First-principles data

## Cd6SSe2Te3 (Pmm2), Sb substituting for Se, 1 in 4
PBEsol results
theoretical energy separation between the highest filled and lowest empty states: 0.000 eV

## Hg4STe3 (P-4m2, tetragonal), Sb on the Te site (site 2 of 2), doped with 16.7% antimony
HSE06 results
theoretical energy separation between the highest filled and lowest empty states: 0.000 eV

## PbSnS2 (C2/m, monoclinic)
vdW-DF3-opt1 results
theoretical energy separation between the highest filled and lowest empty states: 0.062 eV

## CdSn7O8 (Amm2, orthorhombic), Bi on the Sn site (site 5 of 5), doped with 7.14% bismuth
r2SCAN results
theoretical energy separation between the highest filled and lowest empty states: 0.000 eV

## In5Ga3Sb8 (P1, triclinic), Ge on the Ga site (site 3 of 3), substitution level 1/6
HSE06 results
theoretical energy separation between the highest filled and lowest empty states: 0.000 eV

## KCeSiS4 (P21, monoclinic)
HSE06 results
theoretical energy separation between the highest filled and lowest empty states: 3.186 eV
largest local spin magnetic moment μ_spin: 0.982 μB

## Pb8Sn4S9BrSe2 (P1, triclinic), middle dopant pair
LDA results
theoretical energy separation between the highest filled and lowest empty states: 0.000 eV

## InGa7Se5S3 (P3m1, trigonal), neutral interstitial Ga, simulation box of 48 atoms
r²SCAN+D3(BJ) results
theoretical energy separation between the highest filled and lowest empty states: 0.000 eV